With HSEsol, we obtain for chalcopyrite GaAlAs2 (I-42d) a static dielectric constant of 11.3.